Formula  Space group  Case  Functional  Seebeck coefficient at 900 K and a carrier concentration of 1e+18 cm⁻³ [μV K⁻¹]  Seebeck coefficient at 900 K and a carrier concentration of 1e+19 cm⁻³ [μV K⁻¹]  Seebeck coefficient at 900 K and a carrier concentration of 1e+20 cm⁻³ [μV K⁻¹]  Seebeck coefficient at 900 K and a carrier concentration of 1e+21 cm⁻³ [μV K⁻¹]
Cs2PdI6  Fm-3m  electrons  HSE06+SOC  -161  -210  -201  -57